Simulation summary

[RPBE//r2SCAN+rVV10] pristine TiN(100), reaction Mo(CO)6 → MoC6O6* (in which its C bonds to the surface's N), 1.16 nm² of surface per supercell (remark: r2SCAN+rVV10 missed its lab check on barriers): barrier height measured from the adsorbed state = 0.74 eV, transition-state energy relative to the separated reactants = 1.55 eV
[optB88-vdW//r2SCAN+rVV10] amorphous SiO2 with 4.1 OH per nm², carrying the product of O-H* + Mo(MeCp)(CO)2(NO) → O-Mo(CO)2(NO)* + MeCpH, reaction Mo(CO)2(NO)* + H2 → Mo(CO)(NO)(H2)* + CO, 1.45 nm² of surface per supercell (remark: not checked against measurements; one patch of a glass that a learned potential made; the saddle may be that of another motion; the slab has a lower form): barrier height measured from the adsorbed state = 1.64 eV, transition-state energy relative to the separated reactants = 1.38 eV